First-principles data

monoclinic HfO2 [P21/c], C on O's site next to Ca on Hf's site, in its lowest form at each charge by DD-r2SCAN (remark: the pair may not be bound; the supercell may bias an open shell's anisotropy; not checked against measurements) -> dE_f/dε_∥ ((001) biaxial strain, tension positive, charge state -3, EF = E_VBM) -360 meV/%, strain derivative of the defect formation energy under uniaxial tension along [100], charge state -3, Fermi level at the VBM -214 meV/%
quartz (SiO2) [P3_221], C dopant on a Si site complexed with a C dopant on a Si site, energetically preferred configuration in each charge state by DD-r2SCAN (remark: the supercell may bias an open shell's anisotropy; not checked against measurements) -> dE_f/dε_∥ ((001) biaxial strain, tension positive, charge state +1, EF = E_VBM) 134 meV/%, minimum ∂E_form/∂ε over orientations, uniaxial tension along [100] with lateral relaxation, charge state +1, Fermi level at Ev 18 meV/%, maximum strain derivative of the defect formation energy over orientations, uniaxial tension along [100], charge state +1, Fermi level at the VBM 90 meV/%
β-Si3N4, Ti dopant on a Si site complexed with a B dopant on a Si site, energetically preferred configuration in each charge state by DFT-HSE06 (remark: the supercell may bias an open shell's anisotropy; not checked against measurements) -> slope of the defect formation energy versus biaxial strain in the (001) plane (tensile positive) for charge state 0 -31 meV/%, strain derivative of the defect formation energy for uniaxial stress along [100] (tensile strain positive), charge state 0, minimum over defect orientations -60 meV/%, rate of change of the formation energy with uniaxial-stress tensile strain along [100], q = 0, highest value over orientations 21 meV/%
bixbyite In2O3, Mo dopant on an In site complexed with a Ga dopant on an In site, energetically preferred configuration in each charge state by DFT-r2SCAN (remark: the supercell may bias an open shell's anisotropy; not checked against measurements) -> minimum dE_f/dε over defect orientations for biaxial tensile strain in the (001) plane, q = +2, EF at the VBM 90 meV/%, (dE_f/dε_∥)_max over orientations, (001) biaxial strain, tension positive, q = +2, EF = E_VBM 128 meV/%, minimum ∂E_form/∂ε over orientations, uniaxial tension along [110] with lateral relaxation, charge state +2, Fermi level at Ev 12 meV/%, maximum strain derivative of the defect formation energy over orientations, uniaxial tension along [110], charge state +2, Fermi level at the VBM 56 meV/%
corundum (Al2O3), Zr dopant on an Al site complexed with a La dopant on an Al site, energetically preferred configuration in each charge state by DFT-HSE06 (remark: the supercell may bias an open shell's anisotropy; not checked against measurements) -> dE_f/dε_∥ ((001) biaxial strain, tension positive, charge state -1, EF = E_VBM) -1041 meV/%, minimum ∂E_form/∂ε over orientations, uniaxial tension along [100] with lateral relaxation, charge state -1, Fermi level at Ev -410 meV/%, maximum strain derivative of the defect formation energy over orientations, uniaxial tension along [100], charge state -1, Fermi level at the VBM -341 meV/%
tetragonal GeO2, Ir dopant on a Ge site, energetically preferred configuration in each charge state by DFT-r2SCAN (remark: the supercell may bias an open shell's anisotropy; not checked against measurements) -> dE_f/dε_∥ ((001) biaxial strain, tension positive, charge state +1, EF = E_VBM) -36 meV/%, strain derivative of the defect formation energy under uniaxial tension along [100], charge state +1, Fermi level at the VBM -9 meV/%
cubic Y2O3, O vacancy complexed with a Zr dopant on an Y site, energetically preferred configuration in each charge state by DD-r2SCAN (remark: the supercell may bias an open shell's anisotropy; not checked against measurements) -> lowest (most negative or least positive) strain derivative of the formation energy among defect orientations, (001) biaxial tension, q = 0 19 meV/%, largest (most positive or least negative) strain derivative of the formation energy among defect orientations, (001) biaxial tension, q = 0 35 meV/%, strain derivative of the defect formation energy for uniaxial stress along [110] (tensile strain positive), charge state 0, minimum over defect orientations -7 meV/%, rate of change of the formation energy with uniaxial-stress tensile strain along [110], q = 0, highest value over orientations 36 meV/%
beta-Ga2O3, interstitial H atom complexed with a Zn dopant on a Ga site, energetically preferred configuration in each charge state by DFT-HSE06 (remark: the supercell may bias an open shell's anisotropy; not checked against measurements) -> dE_f/dε_∥ ((001) biaxial strain, tension positive, charge state +1, EF = E_VBM) -118 meV/%, strain derivative of the defect formation energy under uniaxial tension along [100], charge state +1, Fermi level at the VBM -60 meV/%
rock salt MgO, N dopant on an O site complexed with a Li dopant on a Mg site, energetically preferred configuration in each charge state by DFT-r2SCAN (remark: the supercell may bias an open shell's anisotropy; not checked against measurements) -> minimum dE_f/dε over defect orientations for biaxial tensile strain in the (001) plane, q = +3, EF at the VBM -239 meV/%, (dE_f/dε_∥)_max over orientations, (001) biaxial strain, tension positive, q = +3, EF = E_VBM -218 meV/%, minimum ∂E_form/∂ε over orientations, uniaxial tension along [110] with lateral relaxation, charge state +3, Fermi level at Ev -182 meV/%, maximum strain derivative of the defect formation energy over orientations, uniaxial tension along [110], charge state +3, Fermi level at the VBM -45 meV/%
monoclinic ZrO2, Ta dopant on a Zr site complexed with a Sr dopant on a Zr site, energetically preferred configuration in each charge state by DD-r2SCAN (remark: the supercell may bias an open shell's anisotropy; not checked against measurements) -> dE_f/dε_∥ ((001) biaxial strain, tension positive, charge state -2, EF = E_VBM) -266 meV/%, strain derivative of the defect formation energy under uniaxial tension along [100], charge state -2, Fermi level at the VBM -142 meV/%
zircon-type HfSiO4, Si vacancy complexed with a Ti dopant on a Hf site, energetically preferred configuration in each charge state by DD-r2SCAN (remark: the supercell may bias an open shell's anisotropy; not checked against measurements) -> dE_f/dε_∥ ((001) biaxial strain, tension positive, charge state -1, EF = E_VBM) 26 meV/%, minimum ∂E_form/∂ε over orientations, uniaxial tension along [100] with lateral relaxation, charge state -1, Fermi level at Ev -18 meV/%, maximum strain derivative of the defect formation energy over orientations, uniaxial tension along [100], charge state -1, Fermi level at the VBM 43 meV/%
rhombohedral LaAlO3, La vacancy complexed with a N dopant on an O site, energetically preferred configuration in each charge state by DFT-HSE06 (remark: rough, as the host's stress is far from linear; the supercell may bias an open shell's anisotropy; not checked against measurements) -> dE_f/dε_∥ ((001) biaxial strain, tension positive, charge state -3, EF = E_VBM) 5 meV/%, minimum ∂E_form/∂ε over orientations, uniaxial tension along [100] with lateral relaxation, charge state -3, Fermi level at Ev -42 meV/%, maximum strain derivative of the defect formation energy over orientations, uniaxial tension along [100], charge state -3, Fermi level at the VBM 23 meV/%
HfZrO4 [Pc], Al on Hf's site next to Ta on Hf's site, an ordered alloy, in its lowest form at each charge by DFT-HSE06 (remark: the supercell may bias an open shell's anisotropy; not checked against measurements) -> dE_f/dε_∥ ((001) biaxial strain, tension positive, charge state -1, EF = E_VBM) 67 meV/%, strain derivative of the defect formation energy under uniaxial tension along [100], charge state -1, Fermi level at the VBM 13 meV/%
cassiterite (SnO2), Cd dopant on a Sn site, energetically preferred configuration in each charge state by DD-r2SCAN (remark: the supercell may bias an open shell's anisotropy; not checked against measurements) -> dE_f/dε_∥ ((001) biaxial strain, tension positive, charge state -1, EF = E_VBM) -84 meV/%, strain derivative of the defect formation energy under uniaxial tension along [100], charge state -1, Fermi level at the VBM -17 meV/%